Calculated properties

With detailed balance with unit sticking on r2SCAN+rVV10//rev-vdW-DF2, we obtain for CH₃F on the Al-terminated (100) surface of RuAl (remark: the same calculation in rev-vdW-DF2 missed its lab check on binding energies) a log10 of the desorption rate constant in s⁻¹ at 200 °C of 11.3, a log10 of the desorption rate constant in s⁻¹ at 300 °C of 11.8 and a log10 of the desorption rate constant in s⁻¹ at 400 °C of 12.1.

Calculations on Co at the (11-21)[1-100] symmetric tilt grain boundary in hcp Ru (substituting for Ru, 1.19 solute atoms per nm²) with LDA + Landauer transport (remark: the same calculation in r2SCAN missed its lab check on pure metals' clean boundaries; what a magnetic solute adds depends strongly on the functional; the functionals differ on the solute's moment; may not be converged; its magnetic state is unsure) yield an excess specific resistance relative to the clean boundary of 0.023 fΩ m², an area-specific resistance of 0.418 fΩ m², a 1 − T̄ (T̄ = mean electron transmission probability) of 39.6 % and a Landauer conductance per unit cross-sectional area of 0.9465 ×10¹⁵ S/m².

With RPBE//rev-vdW-DF2, we obtain for the reaction cyclo[CH(SiCl)CHCHCHCH]* → cyclo[CH(Si)CHCHCHCH]* + Cl* on Si-terminated TiSi(210) (axes b < c < a) (remark: not checked against measurements) a ΔE of reaction with adsorbates at infinite separation of 0.10 eV.

Calculations on HF-induced splitting of In(OH)₂(H₂O)-PH₂ (InP model cluster) at its In–P bond under aqueous conditions (no further explicit waters, etchant at 1 mol/L, an alternative to the lowest path found, a path on which the metal first binds the new group) with LC-ωPBE-D3(BJ)/SMD//B3LYP-D4 (remark: this method missed its lab check; the metal has fewer neighbors than in many solids, so may react far more easily than its film; the metal may hold too few waters; ωB97M-V's barriers on metals are below measured ones) yield a Gibbs free energy barrier at 25 °C (largest rise from the reactants or any preceding minimum) of 88.7 kJ mol⁻¹.